| Crystal | System | Functional | C–O bond length to the surface before the recoil [Å] | Mean C-H bond length within the group (before the kick) [Å] | Total Bader charge of the group before recoil [e] | q_Bader of the kicked C (before the kick) [e] | Average QTAIM charge of the O atoms directly bonded to it before the impulse [e] |
|---|---|---|---|---|---|---|---|
| α-cristobalite SiO2(101) with 4.9 OCH3 per nm² | recoil ejection of CH3 from the surface, center-of-mass impulse on CH3 along the outward normal, with its C atom 1.02 Å below the highest atom and 1 C-O bond to the substrate, cell area 1.63 nm², T = 0 K | r²SCAN | 1.43 | 1.09 | 0.60 | 0.38 | -1.39 |